crystal & system & theory & remark & ¹⁷O quadrupole coupling C_Q (eQV_zz/h) [MHz] & quadrupolar asymmetry \\
\hline
In2O3 with an amorphous structure & O atom (bonded to 3 In at 2.04 to 2.11 Å) (the lower in coupling of 2 such), no defects, quench #5 & r²SCAN & such values missed their lab check; a learned potential made the glass & 4.93 & 0.76 \\